Simulation summary

silicon carbide in P63mc, O substituting for C at the 90° C-core basal Shockley partial, 4H polytype, Burgers vector 1/3⟨1-100⟩, line along ⟨11-20⟩, glide plane (0001), core structure: glide set, with the double-period reconstruction, one defect per 12.3 Å of line by HSE06 on r2SCAN geometries (remark: not checked against measurements) => most stable charge state (at the core, Fermi level at mid-gap) 0.00 e, most stable charge state (in the bulk, Fermi level at mid-gap) 2 e, transition level above the bulk valence band (0/-1, at the core) 2.87 eV, transition level above the bulk valence band (+2/+1, in the bulk) 2.12 eV, transition level above the bulk valence band (+1/0, in the bulk) 2.33 eV
gaseous ZrCl, name: zirconium monochloride by binary-encounter-Bethe (BEB) theory on Hartree-Fock orbitals with an ωB97M-V threshold (remark: not checked against measurements; Hartree-Fock's electronic state may differ from DFT's; a ground state's spin is unsure) => total electron-impact ionization cross section at 8 eV 0.452 Å², total electron-impact ionization cross section at 10 eV 1.38 Å², total electron-impact ionization cross section at 12 eV 2.21 Å², total electron-impact ionization cross section at 15 eV 3.94 Å², total electron-impact ionization cross section at 20 eV 6.10 Å², total electron-impact ionization cross section at 30 eV 8.24 Å²
dissociation of adsorbed SiBrCl into SiCl* and Br* on Si-terminated t-WSi2(112) (tetragonal) by RPBE//rev-vdW-DF2 => activation barrier from the adsorbed reactant 0.19 eV
hydroxylated monoclinic ZrO2(-111), with 4.5 bridging OH per nm², surface Zr atom (bonded to 6 O, and to N of the adsorbate; 1.5 Å below the adsorbate-free surface's top heavy atom; one of 2 alike) beside the adsorbed product of the step O-H* + Hf(NMe2)4 → O-Hf(NMe2)3* + HNMe2, coverage 0.75 per nm² by HSE06 ΔSCF on r2SCAN+rVV10 geometries (remark: its lab check passed, but had no case like this; its calibration, in a metal, may not carry over; the product may have lower forms; less sure for a transition metal in a compound) => core-level Zr 3d5/2 binding energy (from the vacuum level of the adsorbate-free surface, calibrated to one measured line) 186.07 eV
Y–O bond cleavage in YF2(H2O)-OY(OH)2(H2O) (a cluster model of Y2O3) by H2O2 in aqueous solution with the reagent's O–O bond left intact, with 3 more explicit water molecules and 1 mol dm⁻³ etchant, entering group attaches to the metal first, not the most favourable route found by ωB97M-V/C-PCM//B3LYP-D4 (remark: this method missed its lab check; the metal has fewer neighbors than in many solids, so may react far more easily than its film; the metal may hold too few waters; ωB97M-V's barriers on metals are below measured ones; forms with a further bridge, which can be much lower, were left out) => Gibbs energy barrier at 25 °C (largest rise from the reactants or any minimum reached first) 55.8 kJ/mol
W on S's site beside a vacancy of S in the same plane in free-standing monolayer 2H-WS2 by rev-vdW-DF2 => most stable charge with Fermi level in mid gap 0.00 e
gaseous SiCl3⁻, singlet, anion of: silicon trichloride by ωB97X-D3(BJ) => harmonic wavenumber (mode 1 of 6 in ascending order) 153 cm-1, harmonic wavenumber (mode 2 of 6 in ascending order) 153 cm-1, harmonic wavenumber (mode 3 of 6 in ascending order) 214 cm-1, harmonic wavenumber (mode 4 of 6 in ascending order) 399 cm-1, harmonic wavenumber (mode 5 of 6 in ascending order) 400 cm-1, harmonic wavenumber (mode 6 of 6 in ascending order) 447 cm-1
the aqueous reaction HF + Ti(OH)3(NHTi(OH)3) → Ti(OH)3(NH2) + TiF(OH)3, undissociated molecules at 1 mol/L in pure water, no explicit solvent by ωB97M-V/SMD//B3LYP-D4 (remark: checked against only a few measurements; the continuum hydrates HF too weakly) => Gibbs energy of reaction at 25 °C -124.3 kJ/mol, electronic energy of reaction -107.8 kJ/mol
Si substituting for Co at the coincidence interface of Si-terminated CoSi2(111) with N-terminated wurtzite AlN(000-1), substituting on the most open Co site, one antisite atom per 1.10 nm², matched at 9:13 surface cells, rotated by 13.9°, AlN strained by 0.7% and 0.7% by r2SCAN (remark: not checked against measurements; an idealized interface, with no sites tried inside the AlN) => segregation energy from a substitutional site in bulk CoSi2 (negative if bound) -0.03 eV
scandium trialuminide, large monolayer-high island on the (111) surface, L12 structure, unreconstructed, Wulff shape at 0 K from the A step (close-packed, with a square microfacet), the B step (close-packed, with a triangular microfacet) and the open step along [11-2] by r2SCAN+rVV10 on rescaled PBEsol geometries (remark: this method missed its lab check) => ratio of the island's greatest width to its least 1.15, share of the island's perimeter (taken by the A step) 70 %, share of the island's perimeter (taken by the B step) 30 %, share of the island's perimeter (taken by the open step along [11-2]) 0.0 %
reaction NiCp2* → Ni(Cp)* + (Cp)* on Ni-terminated δ-Ni2Si(100) (axes b < a < c) by r2SCAN+rVV10//rev-vdW-DF2 (remark: this method puts whole depositions too far uphill) => reaction energy (each species adsorbed separately) -2.49 eV
unmodified molybdenum (110), ordered monolayer of the sulfonic acid C18H38O3S (R-SO3H → RSO3* + ½ H2, R = octadecyl) by optB88-vdW on rev-vdW-DF2 geometries (remark: this kind of calculation missed its lab check) => packing density with the lowest energy per molecule (out of 3.58, 4.09 and 4.77) 4.77 molecules/nm²
RuCl(CO)* → Ru(CO)* + Cl* on Ru(0001) by rev-vdW-DF2 => Ru-Cl distance in the transition state (breaking bond) 3.11 Å, magnitude of the transition state's imaginary frequency (rigid slab) 70 cm-1, net Bader charge on the adsorbate in the transition state -0.66 e, zero-point correction to the forward barrier -0.01 eV
the reaction SiHF2* → SiF2* + H* on W(110) by rev-vdW-DF2 => Si-H distance in the transition state (breaking bond) 2.03 Å, magnitude of the transition state's imaginary frequency (rigid slab) 557 cm-1, net Bader charge on the adsorbate in the transition state -0.65 e, zero-point correction to the forward barrier -0.06 eV
C2H2 adsorbed on Co/Si-terminated CoSi(100) by rev-vdW-DF2 => shortest bond from adsorbate C to surface Si 1.85 Å, shortest bond from adsorbate C to surface Co 1.99 Å, longest C-H bond length within the adsorbate 1.10 Å, C-C bond length within the adsorbate 1.41 Å
InGaZnO4 (amorphous, low density, 5.53 g/cm³), Zn atom (bonded to 3 O and 1 H; to 3 O without the defect; 1.72 Å from the defect) at interstitial H (charge -1; as H on metal; nearest metals Zn at 1.7 Å, Zn at 1.7 Å, Ga at 3.3 Å, Zn at 3.5 Å and In at 3.7 Å) by HSE06 on r2SCAN geometries (remark: such values missed their lab check; a learned potential made the glass; usually not the lowest form at this charge) => quadrupole coupling C_Q of ⁶⁷Zn -15.3 MHz